Computed values

Co₂Ta₈SiGe in P422, tetragonal was studied in PET-OMat-S (machine-learned potential), where its mean atomic volume equals 16.1 Å³/atom.
Within DFT-HSE06, tungsten molybdenum nitride (W₅MoN₆) in P6̄m2, hexagonal is found to have a formation energy of -0.06 eV/atom.
Within r²SCAN+rVV10, Ni3Sn-type InNi₃ (-1.6% uniaxial strain along [1-100]) is found to have a density of states N(E) averaged over approximately E_F ± 0.2 eV of 0.846 states/eV per atom, a degree of spin polarisation around E_F of -61.34 %, a largest local spin magnetic moment μ_spin of 0.338 μB, a strain energy of 1.809 meV atom⁻¹ and an axial stress under uniaxial loading (tensile positive) of -2.911 GPa.
the In-Pt-Ag compound In₂PtAg in P4/mmm, tetragonal was studied in DFT-HSE06, where its theoretical energy gap equals 0.00 eV.
Within DFT-r2SCAN, Mg₂STe in P3m1, trigonal (at 2 GPa) is found to have a ΔV/V of -3.961 %.
Within MN12-SX, WZr2S3Se3 in P3m1 is found to have a theoretical energy gap of 0.00 eV.
Within SevenNet-l3i5 (machine-learned potential), Zn₂Ca₂OSe₂F₂ in I4/mmm, tetragonal is found to have a mean atomic volume of 16.8 Å³/atom.
the Mg-Ni-Cu compound Mg₄NiCu in I422, tetragonal was studied in PET-OMat-S (machine-learned potential), where its elastic stiffness coefficient c44 equals 30.94 GPa, its Voigt-Reuss-Hill Poisson ratio ν_VRH equals 0.303, its longitudinal wave speed c_L in a polycrystal equals 5.142 km s⁻¹, its polycrystalline transverse sound velocity equals 2.735 km s⁻¹ and its elastic Debye temperature θ_D equals 350.6 K.
lanthanum gold antimonide (LaAuSb) in P6₃mc, hexagonal was studied in DFT-r2SCAN, where its mass per unit volume equals 9.260 g/cm³, its average nearest-neighbor distance ⟨d_NN⟩ equals 2.871 Å, its unit cell dimension a equals 4.574 Å, its unit-cell parameter c equals 9.059 Å and its average distance from the Au site to its 3 nearest neighbors equals 2.717 Å.
Ga₄PAs₂Sb in I4̄, tetragonal (-3% uniaxial strain along [110]) was studied in SevenNet-0 (machine-learned potential) (remark: without LO-TO splitting), where its highest Γ-point phonon frequency equals 310 cm-1.
Within DFT-PBEsol, the Co-Ni compound CoNi₅ in P6̄2m, hexagonal is found to have a mass per unit volume of 9.366 g/cm³, an average nearest-neighbor distance ⟨d_NN⟩ of 2.448 Å, a unit cell dimension a of 4.247 Å, a unit-cell parameter c of 4.001 Å and an average distance from the Ni site to its 12 nearest neighbors of 2.451 Å.
the Mg-La-Sc-Cd compound MgLaScCd in Imm2, orthorhombic was studied in DFT-PBEsol, where its density of states N(E) averaged over approximately E_F ± 0.4 eV equals 1.085 states/eV per atom and its frequency of the highest optical mode at Γ in the computed cell equals 215.9 cm-1.
strontium telluride (SrTe) in P6₃/mmc, hexagonal was studied in r²SCANh (remark: doubtful: it includes the strain energy of another functional's geometry), where its relative energy (rocksalt phase = 0) equals 63.72 meV atom⁻¹.
hafnium cobalt phosphide (HfCoP) in P6̄m2, hexagonal was studied in MS-B86bl, where its mean atomic volume equals 14.1 Å³/atom.
Within DFT-PBEsol, francium cesium rhodium fluoride (FrCsRhF₅) in Pmmm, orthorhombic is found to have a mean atomic volume of 22.0 Å³/atom.
Within optB88-vdW, ScSb₃SeTe₅ in R3m, rhombohedral (remark: doubtful: the gap is so narrow that the bands may be inverted) is found to have an orientationally averaged effective hole mass (harmonic average) of 0.233 m_0.
magnesite (MgCO₃) (-1.5% uniaxial strain along [1-100]) was studied in DFT-PBEsol, where its theoretical energy gap equals 4.93 eV.
Within BLYP, the La-In compound La₃In₂ in Immm, orthorhombic (remark: doubtful: it relaxed to a cell whose proportions differ from the given one's by over 8%) is found to have a density of states N(E) averaged over approximately E_F ± 0.2 eV of 1.166 states/eV per atom, a Voigt–Reuss–Hill shear modulus of 15.20 GPa, a polycrystalline Young's modulus (Hill) of 40.04 GPa, a Voigt-Reuss-Hill Poisson ratio ν_VRH of 0.317, a longitudinal wave speed c_L in a polycrystal of 3.061 km s⁻¹ and a polycrystalline transverse sound velocity of 1.584 km s⁻¹.
Within HISS, Ag₂SiS₃ in Cc, monoclinic (-1% uniaxial strain along [010]) is found to have a mean atomic volume of 21.3 Å³/atom.
the Ag-Zr-Zn compound AgZrZn₂ in P4/mmm, tetragonal was studied in DFT-r2SCAN, where its density of states N(E) averaged over approximately E_F ± 0.2 eV equals 0.518 states/eV per atom, its average v_F equals 6.146 10⁵ m/s, its direction-averaged ω_p equals 5.996 eV, its bare in-plane plasma frequency ω_p,ab equals 5.990 eV, its unscreened plasma frequency along c equals 6.007 eV and its direction-averaged ρλ equals 9.599 10⁻¹⁶ Ω m².
LaCa₄B₃O₁₀ in Cm, monoclinic (at 2.5 GPa) was studied in DFT-r2SCAN, where its theoretical minimum direct band gap equals 5.077 eV.
In₅N₄Sb in I4̄, tetragonal was studied in PET-OMat-S (machine-learned potential), where its B_0 equals 89 GPa.
Within HISS, V2CrMo2 in I4mm is found to have a density of states N(E) averaged over approximately E_F ± 0.4 eV of 0.524 states/eV per atom and an energy relative to the composition-weighted average of V₂Cr₃ and V₂Mo₃ in their I4/mmm forms of 22.41 meV atom⁻¹.
Mn₃LiS₄F₂ in P3̄m1, trigonal was studied in DFT-r2SCAN (remark: doubtful: it includes the strain energy of another functional's geometry), where its formation energy equals -1.49 eV/atom.
BaSrPtZn in R3m was studied in DFT-PBEsol, where its B_0 equals 23 GPa.
Within HSE06+D3(BJ), Ta₆Te₃S in Amm2, orthorhombic (-3% uniaxial strain along [010], other dimensions held) is found to have a theoretical energy gap of 0.00 eV.
Sc₂SiSe in R3̄m, rhombohedral was studied in DFT (LDA), where its formation energy equals -1.28 eV/atom.
LaAuSi2 in R-3m (on the lattice of LaRhSi2) was studied in AM05, where its density of states N(E) averaged over approximately E_F ± 0.2 eV equals 0.171 states/eV per atom and its average v_F equals 5.458 10⁵ m/s.
scandium aluminum nitride (ScAl₅N₆) in P3m1, trigonal (+1.5% biaxial strain in the (0001) plane) was studied in DFT-r2SCAN, where its out-of-plane strain normal to (0001) equals -1.040 %.
GeF₄ in I4̄3m, cubic (at 4 GPa) was studied in PBEsol+D3, where its theoretical minimum direct band gap equals 5.018 eV.
Within HSE03, the Ir-Pt-Rh compound IrPt₃Rh₄ in R3̄m, rhombohedral (at 3 GPa) is found to have a mean atomic volume of 14.1 Å³/atom.
Within r²SCAN+D3(BJ)-ATM, Au2Ca2BiSb in P-4m2 is found to have a theoretical energy gap of 0.00 eV.